Simulation summary

| Formula | Symmetry | Case | Functional | Remark | Formation energy [eV] |
|---|---|---|---|---|---|
| Ge4SeTe3 | Cm | neutral Ge-on-Te antisite (site 2 of 3), 32-atom cell, from the pure elements | GGA-PBEsol | doubtful | 1.2 |
| CaLaCo$_{4}$ intermetallic | F$\bar{4}$3m | neutral antisite La on the Ca sublattice, 24-atom cell, μ$_{i}$ = μ$_{i}$(pure element) | HSE | doubtful: it includes the strain energy of another functional's geometry | -1.4 |
| Cd$_{3}$Hg$_{3}$S$_{4}$Te$_{2}$ | P3m1 | neutral Hg vacancy defect (site 3 of 3), 48-atom cell, μ$_{i}$ = μ$_{i}$(pure element) | GGA-PBEsol | doubtful: it includes the strain energy of another functional's geometry | 1.1 |
| Ti$_{4}$CoPd intermetallic | P4/mmm | neutral Co vacancy defect, 24-atom cell, μ$_{i}$ = μ$_{i}$(pure element) | r²SCAN | - | 2.0 |
| ZrTi$_{4}$N$_{2}$ (zirconium titanium nitride) | R$\bar{3}$m | neutral antisite Zr on the Ti sublattice (site 1 of 2), 28-atom cell, μ$_{i}$ = μ$_{i}$(pure element) | GGA-PBEsol | - | 0.4 |
| InGa$_{3}$Al$_{2}$N$_{6}$ (indium gallium aluminum nitride) | C222 | neutral H interstitial, 24-atom cell, μ$_{i}$ = μ$_{i}$(pure element) | HSE | doubtful: it includes the strain energy of another functional's geometry | 3.2 |
| SrPd$_{3}$Au$_{2}$ intermetallic | P6/mmm | neutral Au vacancy defect, 36-atom cell, μ$_{i}$ = μ$_{i}$(pure element) | GGA-PBEsol | - | 1.4 |
| GaAl$_{6}$As$_{7}$ (gallium aluminum arsenide) | I$\bar{4}$m2 | neutral As vacancy defect (site 2 of 4), 28-atom cell, μ$_{i}$ = μ$_{i}$(pure element) | r²SCAN | - | 4.3 |
| Co$_{5}$Se$_{8}$ (cobalt selenide) | I$\bar{4}$m2 | neutral Se self-interstitial, Co-rich limit, 26-atom supercell | HSE | doubtful: it includes the strain energy of another functional's geometry | 1.8 |
| ordered ZnS$_{0.25}$Te$_{0.75}$ | P1 | neutral S vacancy defect, 32-atom cell, μ$_{i}$ = μ$_{i}$(pure element) | r2SCAN+D3(BJ) | - | 3.9 |
| Zr4CoPd | P4/mcc | neutral Co-on-Pd antisite, 24-atom cell, from the pure elements | HSE | doubtful: it includes the strain energy of another functional's geometry | 1.8 |
| Mg3Y3IrAgCu | P3 | neutral Ag-on-Mg antisite, 27-atom cell, from the pure elements | GGA-PBEsol | - | -0.1 |
| BaLaAgS$_{3}$ (barium lanthanum silver sulfide) | C2/m | neutral Ag vacancy defect, 36-atom cell, μ$_{i}$ = μ$_{i}$(pure element) | r²SCAN | - | 1.0 |
| CaLa$_{3}$Fe$_{4}$O$_{12}$ (calcium lanthanum iron oxide) | Pm | neutral O vacancy defect (site 1 of 8), 40-atom cell, μ$_{i}$ = μ$_{i}$(pure element) | HSE | doubtful: it includes the strain energy of another functional's geometry | 1.7 |
| Y$_{3}$Ag$_{3}$SnSe$_{8}$ (yttrium silver tin selenide) | R$\bar{3}$m | neutral antisite Y on the Ag sublattice, 30-atom cell, μ$_{i}$ = μ$_{i}$(pure element) | r²SCAN | - | -4.6 |
| ordered In$_{0.875}$Ga$_{0.125}$Te$_{0.375}$Se$_{0.625}$ | P3m1 | neutral Se vacancy defect (site 2 of 5), 48-atom cell, μ$_{i}$ = μ$_{i}$(pure element) | r2SCAN+D4 | doubtful: it includes the strain energy of another functional's geometry | 2.8 |
| Au$_{6}$AgSn$_{5}$ intermetallic | Pm | neutral Sn vacancy defect (site 5 of 5), 24-atom cell, μ$_{i}$ = μ$_{i}$(pure element) | TPSS | doubtful: it includes the strain energy of another functional's geometry | 1.5 |
| HSbS2 | P-1 | neutral Sb vacancy, 32-atom cell, from the pure elements | PBEsol+D3(BJ) | doubtful: it includes the strain energy of another functional's geometry | 3.2 |
| Y$_{3}$Pt$_{4}$Ge$_{4}$ (yttrium platinum germanide) | C2/m | neutral Ge vacancy defect (3-fold site), 33-atom cell, μ$_{i}$ = μ$_{i}$(pure element) | r2SCAN+D3(BJ)-ATM | doubtful: it includes the strain energy of another functional's geometry | 2.4 |
| ZrSnPt$_{2}$S$_{8}$ (zirconium tin platinum sulfide) | P3m1 | neutral Li interstitial, 36-atom cell, μ$_{i}$ = μ$_{i}$(pure element) | rev-vdW-DF2 | - | -1.8 |
| Mg$_{2}$Sc$_{2}$Ag$_{3}$Zn intermetallic | P$\bar{4}$m2 | neutral antisite Ag on the Mg sublattice, 32-atom cell, μ$_{i}$ = μ$_{i}$(pure element) | PET-OMat-S (machine-learned potential) | - | 0.4 |
| Pt2Al3 | P-3m1 | neutral Pt vacancy, 45-atom cell, Pt-rich | LDA | doubtful: it includes the strain energy of another functional's geometry | 3.3 |
| La8Ga2Si | P-1 | neutral La vacancy (next to 1 Ga, 3 La and 2 Si), 33-atom cell, from the pure elements | GGA-PBEsol | - | 0.9 |
| CsAg$_{3}$Se$_{2}$ (cesium silver selenide) | C2/m | neutral Ag vacancy defect (next to 7 Ag and 3 Se), 36-atom cell, μ$_{i}$ = μ$_{i}$(pure element) | r2SCAN-L | doubtful: it includes the strain energy of another functional's geometry | 0.7 |